First-principles data

Crystal & Space group & System & Method & Remark & Result \\
\hline
orthorhombic W2SSe3 & Pmn2_1 & +3.6% shear deformation between [100] and [010] & GFN1-xTB (tight binding) & - & E_strain 1.170 meV/atom; shear stress 0.537 GPa \\
monoclinic Sc4AlInN6 & C2/m & -1% strain applied along the [010] axis & DFT (PBEsol) & - & E_strain 1.341 meV/atom; tension-positive uniaxial stress -3.726 GPa \\
monoclinic Bi3SbS2Te4 & Cm & +1.12% shear deformation between [100] and [010] & DFT (LDA) & - & E_strain 0.330 meV/atom; shear stress 0.321 GPa \\
monoclinic GaAlB2N4 & Cm & +3% strain applied along the [001] axis & DFT (PBEsol) & - & E_strain 10.74 meV/atom; tension-positive uniaxial stress 13.98 GPa \\
rutile titanium dioxide & P4_2/mnm & -1.5% isotropic strain within the (100) plane & DFT (LDA) & - & E_strain 4.236 meV/atom; average in-plane stress (tensile positive) -4.553 GPa \\
cadmium telluride & - & -3% isotropic strain within the (001) plane & DFT (PBEsol) & - & E_strain 8.646 meV/atom; average in-plane stress (tensile positive) -1.314 GPa \\
HfNbO4 & P-4m2 & -4.5% uniaxial strain along [100], other dimensions held & DFT (PBEsol) & doubtful & E_strain 30.47 meV/atom \\
orthorhombic WMo3Te8 & Pmm2 & -0.5% strain applied along the [100] axis & rev-vdW-DF2 & - & E_strain 0.262 meV/atom; tension-positive uniaxial stress -0.609 GPa \\
P-gold(I) bromide & - & +1.6% isotropic strain within the (001) plane & rev-vdW-DF2 & - & E_strain 1.507 meV/atom; average in-plane stress (tensile positive) 0.512 GPa \\
monoclinic Bi4Sb2Te9 & C2/m & -4.5% strain along [010], no Poisson relaxation & PBE+D3(BJ) & doubtful & E_strain 17.57 meV/atom \\
orthorhombic Sb2SSeI2 & Pmn2_1 & +2.4% strain applied along the [010] axis & PBE+D3(BJ) & - & E_strain 1.479 meV/atom; tension-positive uniaxial stress 0.666 GPa \\
carbon & - & 2D slab, uniaxially strained in-plane by +2%, normal to a shortest lattice vector, remaining dimensions unchanged & PET-OMAD-S (machine-learned potential) & - & E_strain 11.01 meV/atom; uniaxial stress (tension positive) 6.633 N/m \\
trigonal Mg2Cd3Zn3O8 & P3m1 & +2.4% biaxial strain in (11-20), no Poisson relaxation & DFT (PBEsol) & - & E_strain 11.88 meV/atom; average in-plane stress (tensile positive) 5.905 GPa \\
trigonal C2Si & P3m1 & -3.6% biaxial strain in (0001), no Poisson relaxation & Tersoff (force field) & - & E_strain 611.4 meV/atom; average in-plane stress (tensile positive) -201.6 GPa \\
orthorhombic CrTiCN & Pmmm & +2.4% biaxial strain in (001), no Poisson relaxation & PET-OMat-S (machine-learned potential) & - & E_strain 18.90 meV/atom; average in-plane stress (tensile positive) 12.94 GPa \\
inverse spinel magnesium orthostannate & Imma & +4.5% shear deformation between [010] and [001] & DFT (PBE) & - & E_strain 7.154 meV/atom; shear stress 4.262 GPa \\
BN & P-6m2 & +1.5% shear strain between [1-100] and [0001] & rev-vdW-DF2 & - & E_strain 0.037 meV/atom; shear stress 0.093 GPa \\
orthorhombic Ga2TeS & Ima2 & -0.75% isotropic strain within the (001) plane & PET-OMat-S (machine-learned potential) & - & E_strain 0.418 meV/atom; average in-plane stress (tensile positive) -0.346 GPa \\
orthorhombic magnesium sulfate & Cmcm & +2.4% strain along [010], no Poisson relaxation & PET-OMat-S (machine-learned potential) & - & E_strain 2.626 meV/atom; tension-positive uniaxial stress 3.021 GPa \\
tetragonal TiCrN2 & P4/mmm & -2.4% isotropic strain within the (110) plane & MACE-MPA-0 (machine-learned potential) & - & E_strain 17.19 meV/atom; average in-plane stress (tensile positive) -14.89 GPa \\
trigonal Hg4Zn4S3Te5 & P3m1 & +3.6% strain applied along the [1-100] axis & PET-MAD-S 1.6+D3(BJ) (machine-learned potential) & - & E_strain 4.792 meV/atom; tension-positive uniaxial stress 1.452 GPa \\
orthorhombic In2Al2PBi3 & Pmm2 & -1.2% isotropic strain within the (010) plane & DFT (PBEsol) & - & E_strain 2.471 meV/atom; average in-plane stress (tensile positive) -1.028 GPa \\
orthorhombic Mn2FeNi3 & Pmmm & +6.75% shear deformation between [010] and [100] & PET-OMat-S (machine-learned potential) & - & E_strain 17.18 meV/atom; shear stress 6.905 GPa \\
Ca2SrP2O8 & R-3m & +1.2% uniaxial strain along [0001] & PET-OMAD-S (machine-learned potential) & - & E_strain 0.958 meV/atom; tension-positive uniaxial stress 2.130 GPa \\
monoclinic YSc2N3 & C2/m & +1.5% isotropic strain within the (001) plane & DFT (PBE) & - & E_strain 7.182 meV/atom; average in-plane stress (tensile positive) 5.942 GPa \\
molybdenum diselenide & - & 2D slab, -1.5% equibiaxial in-plane strain & DFT (r2SCAN) & - & E_strain 7.106 meV/atom; mean in-plane 2D stress (positive = tensile) -2.326 N/m \\
orthorhombic lutetium chromite & Pnma & +3% biaxial strain in (001), no Poisson relaxation & DFT (PBEsol) & not the ground state; doubtful & E_strain 27.50 meV/atom \\
Cu2InAlO4 & P-6m2 & +2% uniaxial strain along [0001], other dimensions held & PET-OMat-S (machine-learned potential) & - & E_strain 6.093 meV/atom; tension-positive uniaxial stress 7.788 GPa \\
trirutile-type lithium hexafluorotitanate & - & -4.5% biaxial strain in (001), no Poisson relaxation & PET-MAD-S 1.6 (machine-learned potential) & - & E_strain 21.34 meV/atom; average in-plane stress (tensile positive) -8.191 GPa \\
hexagonal SrCuSb & P6_3/mmc & +2% strain applied along the [0001] axis & PET-MAD-S 1.6 (machine-learned potential) & - & E_strain 2.024 meV/atom; tension-positive uniaxial stress 1.417 GPa \\
zeta-Fe2N-type ditungsten carbide & - & +1.6% strain applied along the [001] axis & PET-MAD-S 1.6 (machine-learned potential) & - & E_strain 2.394 meV/atom; tension-positive uniaxial stress 3.942 GPa \\
WMoSeTe3 & P3m1 & -0.5% biaxial strain in the (0001) plane & rev-vdW-DF2 & - & E_strain 0.682 meV/atom; average in-plane stress (tensile positive) -0.846 GPa \\